DFT results

When Ga2NiGeO6 (C2/c, no. 15) is calculated with r2SCAN+U, the net magnetic moment μ is 0.00 Bohr magnetons per atom.
When Al9Fe2Ca (P6/mmm, no. 191) is calculated with DFT-r2SCAN, the net magnetic moment μ is 0.00 Bohr magnetons per atom.
We ran r2SCAN+rVV10 on PaTlLiSe3 (P21/m, no. 11) and found that its net magnetic moment μ is 0.00 Bohr magnetons per atom.
We ran r2SCAN+U on NpLiNa2I6 (R3, no. 146) and found that its net magnetic moment μ is 0.40 Bohr magnetons per atom.
When Sc3AuN2 (P63/mmc, no. 194) is calculated with DFT-r2SCAN, the net magnetic moment μ is 0.09 Bohr magnetons per atom.
We ran DFT-r2SCAN on Hf6CoN4 (Cmcm, no. 63) and found that its net magnetic moment μ is 0.00 Bohr magnetons per atom.
We ran r2SCAN+U on Cs2CrCl5·4H2O (C2/c, no. 15) and found that its net magnetic moment μ is 0.15 Bohr magnetons per atom.
We ran DFT-r2SCAN on CdGdSbO (P4/nmm, no. 129) and found that its net magnetic moment μ is 0.00 Bohr magnetons per atom.
We ran DFT-r2SCAN on BaO3 (Aea2, no. 41) and found that its net magnetic moment μ is 0.00 Bohr magnetons per atom.
When VFrTe2 (C2/c, no. 15) is calculated with r2SCAN+rVV10, the net magnetic moment μ is 0.50 Bohr magnetons per atom.
We ran r2SCAN+U on PuNa2Br5 (Cmcm, no. 63) and found that its net magnetic moment μ is 0.62 Bohr magnetons per atom.
When K2VF5·H2O (C2/c, no. 15) is calculated with r2SCAN+U, the net magnetic moment μ is 0.18 Bohr magnetons per atom.